At the transition-state theory on r2SCAN+rVV10 level, the reaction C11H19O2* + H2 → Hthd + H* at a full inhibitor layer of 2,2,6,6-tetramethyl-3,5-heptanedione (enol) (bound by Hthd + OH* → C11H19O2* + H2O; 1.4 per nm²) on amorphous SiO<sub>2</sub> with 4.1 OH/nm² (1.45 nm² surface unit cell, gas-phase pressure of 10 Pa) (remark: this method missed its lab check on layers' densities and losses; one patch of a glass that a learned potential made; the reference surface relaxed to a lower form; the slab has a lower form) shows a log10[k<sub>des</sub>(product) (s⁻¹)] at 250 °C of 10.3 and a decadic logarithm of the reaction probability per incident molecule at 250 °C of -21.6.
At the transition-state theory on ωB97M-V//r2SCAN+rVV10 level, the reaction N-H* + HBpin → N-B(pin)* + H2 (HBpin = pinacolborane) on amorphous Si<sub>3</sub>N<sub>4</sub> surface with 4.3 NH<sub>2</sub> nm⁻² and 4.3 NH nm⁻² (1.16 nm² surface unit cell, gas-phase pressure of 10 Pa) (remark: not checked against measurements; its edge-sharing tetrahedra may be unusually reactive; one patch of a glass that a learned potential made; the slab has a lower form) shows a log10[k<sub>des</sub>(product) (s⁻¹)] at 250 °C of 12.5.